Calculated properties

| Crystal | Case | Theory | Remark | Result |
|---|---|---|---|---|
| methylated amorphous SiO2 (a model of SiOCH), with 2.8 Si-CH3 and 1.4 OH per nm² | reaction O-H* + Ru(tmm)(CO)3 → O-Ru(CO)3(tmm·H)* (Ru(tmm)(CO)3 = tricarbonyl(trimethylenemethane)ruthenium) at a full inhibitor layer of 1,3-dimethylimidazol-2-ylidene (bound by IMe + H* → C5H9N2*; 0.7 per nm²), 1.45 nm² cell, gas at 10 Pa | transition-state theory on r2SCAN+rVV10 | not checked against measurements; from a constrained structure, not a true saddle; one patch of a glass that a learned potential made; the product can fall back, so it assumes a further step that takes 1 s; the slab may have a lower form; the true top may be higher; with estimated vibrations | log10 of the site-normalised net rate (s⁻¹) at 150 °C, parallel reactions not considered -9.0; log10 of the site-normalised net rate (s⁻¹) at 250 °C, parallel reactions not considered -9.9; log10 of the site-normalised net rate (s⁻¹) at 350 °C, parallel reactions not considered -10.5 |
| amorphous TiO2 with 4.1 OH per nm² | reaction O-H* + HfCp(OMe)3 → O-Hf(OMe)3* + CpH (HfCp(OMe)3 = (cyclopentadienyl)trimethoxohafnium), 1.46 nm² cell, gas at 10 Pa | transition-state theory on ωB97M-V//r2SCAN+rVV10 | r2SCAN+rVV10 missed its lab check on sticking probabilities; a higher saddle may lie on the way; one patch of a glass that a learned potential made; with estimated vibrations | log10 of the site-normalised net rate (s⁻¹) at 150 °C, parallel reactions not considered -1.5; log10 of the site-normalised net rate (s⁻¹) at 250 °C, parallel reactions not considered 1.2; log10 of the site-normalised net rate (s⁻¹) at 350 °C, parallel reactions not considered 1.6; log10 of the site-normalised net rate (s⁻¹) at 450 °C, parallel reactions not considered 0.4 |
| bare Cu(111) slab | reaction HfCp(NMe2)3 → Hf(C5H5)(NMe2)2* + NMe2* (HfCp(NMe2)3 = (cyclopentadienyl)tris(dimethylamido)hafnium) at a full inhibitor layer of pyridine (bound by pyridine → C5H4N* + ½ H2; 4.7 per nm²), surface cell area 1.48 nm², p = 10 Pa | transition-state theory on rev-vdW-DF2//r2SCAN+rVV10 | not checked against measurements; a surface atom is drawn up, over an unknown barrier; from a constrained structure, not a true saddle; the final products' energy is unknown; with estimated vibrations | log10 of the site-normalised net rate (s⁻¹) at 150 °C, parallel reactions not considered -40.5; log10 of the site-normalised net rate (s⁻¹) at 250 °C, parallel reactions not considered -33.8; log10 of the site-normalised net rate (s⁻¹) at 350 °C, parallel reactions not considered -29.3 |
| bare Ru(0001) slab | reaction [C6H15O3Si]* + RuCp2 → C5H5* + [C6H15O3Si]Ru(C5H5)* (RuCp2 = bis(cyclopentadienyl)ruthenium) at a full inhibitor layer of trimethoxy(propyl)silane (bound by Si(nPr)(OMe)3 → SiC6H15O3* + ½ H2; 1.9 per nm²), surface cell area 1.57 nm², p = 10 Pa | transition-state theory on r2SCAN+rVV10 | not checked against measurements; a structure isn't fully relaxed; from a constrained structure, not a true saddle; the final products' energy is unknown; with estimated vibrations | log10 of the site-normalised net rate (s⁻¹) at 150 °C, parallel reactions not considered -45.6; log10 of the site-normalised net rate (s⁻¹) at 250 °C, parallel reactions not considered -37.0; log10 of the site-normalised net rate (s⁻¹) at 350 °C, parallel reactions not considered -31.0 |